Calculated properties

δ-GaSe, Si_Ga (site 2 of 4), 1-in-24 replacement; r2SCAN+D3(BJ); calculated occupied-unoccupied gap 0.000 eV
CdIn2O4 in I41/amd, Se substituting for Cd, 1 in 4; DD-r2SCANH; calculated occupied-unoccupied gap 1.797 eV
trigonal RbLiSnF₆ in P312, trigonal, neutral Hᵢ, supercell of 27 atoms; DD-RSH-CAM; calculated occupied-unoccupied gap 5.652 eV; total spin moment per cell 1 μB; highest spin moment of any atom 0.183 μB
cubic WGa₄ in Im3̄m, cubic, Hf_W, 1-in-5 replacement; r2SCAN+SOC; calculated occupied-unoccupied gap 0.000 eV
orthorhombic Te₂Br in Pnma, orthorhombic, Cl_Br (site 2 of 2), 1-in-16 replacement; LDA; calculated occupied-unoccupied gap 0.000 eV
orthorhombic In₃AlAs₂Sb₂ in Fmm2, orthorhombic, neutral Vac_In (site 2 of 2), supercell of 32 atoms; r²SCAN; calculated occupied-unoccupied gap 0.000 eV
ceria (CeO₂) in Fm3̄m, cubic, C_O, 6.25% C doping; HSEsol; calculated occupied-unoccupied gap 0.963 eV; total spin moment per cell 2 μB; highest spin moment of any atom 0.765 μB
ZrPtSi in P31m, Sn substituting for Si (next to 3 Pt and 6 Zr), 1 in 9; BEEF-vdW; calculated occupied-unoccupied gap 0.000 eV
tetragonal CdZn₃S₄ in P4̄m2, tetragonal, Sb_Zn (site 1 of 2), 1-in-12 replacement; HSE; calculated occupied-unoccupied gap 0.814 eV; total spin moment per cell 1 μB; highest spin moment of any atom 0.306 μB
monoclinic Bi₈Se₃ in C2/m, monoclinic, Br_Se (6-fold site), 1-in-9 replacement; optPBE-vdW; calculated occupied-unoccupied gap 0.000 eV
rhombohedral Ca₄ZnSn₂ in R3̄m, rhombohedral; LDA; calculated occupied-unoccupied gap 0.000 eV
rhombohedral KInH in R3̄m, rhombohedral, neutral Vac_K, supercell of 24 atoms; HSE; calculated occupied-unoccupied gap 0.000 eV